DFT results

When Mg$_{2}$CuGaSe$_{4}$ in I-4 is calculated with MS-B86bl, the V/N is 25 Å³/atom.
We ran DFT (PBEsol) on Sc$_{3}$S in Cmcm (+3% axial strain in the [010] direction) and found that its electronic DOS in a window of about ±0.2 eV centered on the Fermi energy is 0.945 states/eV per atom, its E(ε) − E(0) is 4.019 meV atom⁻¹ and its uniaxial normal stress (compression negative) is 2.293 GPa.
When Nb$_{2}$Se$_{5}$ in Pmmn is calculated with HSE06+D3(BJ), the V/N is 30 Å³/atom.
When FePtAl$_{2}$ in P4/mmm is calculated with HSE12s, the calculated energy gap is 0.0 eV.
We ran PET-OMAD-S (machine-learned potential) on Hf$_{2}$Sn$_{2}$C$_{3}$O in R-3m (at 15 gigapascals) and found that its isotropic shear modulus μ (Hill approximation) is 121.2 GPa, its Hill-averaged Young's modulus is 310.4 GPa, its elastic stiffness coefficient c$_{11}$ is 437.2 GPa, its elastic stiffness coefficient c$_{12}$ is 152.3 GPa, its elastic stiffness coefficient c$_{13}$ is 146.1 GPa and its elastic stiffness coefficient c$_{33}$ is 369.9 GPa.
We ran r2SCAN meta-GGA on GaB2As2Sb in Imm2 (+1% biaxial strain in the (100) plane, other dimensions held) and found that its mean NN distance is 2.197 angstrom, its minimum distance from B to its nearest neighbors is 2.103 angstrom and its longest B bond length in the first coordination shell is 2.321 angstrom.
When Sn$_{3}$PtS$_{7}$Te in R3m is calculated with DFT (PBEsol), the lowest zone-center optical phonon frequency (negative if imaginary) is 57.86 cm-1.
When MnAlSn in P4/nmm (spins up-down-up-down) is calculated with DFT-LDA (remark: doubtful), the energy relative to the solution from a ferromagnetic initial guess is 147.4 meV per Mn atom.